Calculated properties

| compound | case | theory | remark | result |
|---|---|---|---|---|
| cation-codoped polar orthorhombic HfO₂ containing Sc (3.12% of cation sites) and P (3.12% of cation sites) | unstressed, one Hf₃₀ScPO₆₄ SQS, +P to −P along the lowest unconstrained path located, 32 f.u. switched | HSE06 on r2SCAN+rVV10 geometries | - | calculated band gap (at the transition state) 5.69 eV |
| Al- and H-doped o-HfO₂ (Pca2₁), Al on 3.12% of cation sites and H on 1.56% of anion sites | zero stress, single Hf₃₁AlO₆₃H SQS, homogeneous polarization switching via the tetragonal phase | HSE06 on r2SCAN+rVV10 geometries | the tetragonal structure is distorted | calculated band gap (at the transition state) 6.17 eV |
| ZrO₂ in the antipolar Pbca structure with a cation-site Ce doping level of 6.25% | film constrained in plane to the (001) net of the polar phase, biaxially strained by +2%, own lowest-energy orientation, alloy modeled by one Zr₃₀Ce₂O₆₄ SQS | HSE06 on r2SCAN+rVV10 geometries | not checked against measurements | calculated band gap (counting any defect levels) 4.02 eV |
| cation-codoped polar orthorhombic HfO₂ containing Al (6.25% of cation sites) and V (6.25% of cation sites) | zero pressure, one Hf₂₈Al₂V₂O₆₄ SQS | HSE06 on r2SCAN+rVV10 geometries | not checked against measurements | calculated band gap (counting any defect levels) 3.34 eV |